{"compound": "SiO2 (amorphous, surface OH: 4.1 nm⁻²)", "system": "band of the N-C stretch of CH2 bonded to C and N (mixed with the N-C stretch of CH3 bonded to N; 2 modes per cell) at the reacting site after the step O-H* + O-Hf(NEtMe)3* → (O)2Hf(NEtMe)2* + HNEtMe (earlier: Hf(NEtMe)4 binds at O-H and loses NEtMe as HNEtMe), supercell cross-section 1.5 nm²", "method": "rev-vdW-DF2", "remark": "not checked against measurements; one small patch, and a learned potential made the glass; the product may have lower forms", "IR intensity per cell from the dynamic dipole normal to the surface [km/mol]": 6.2}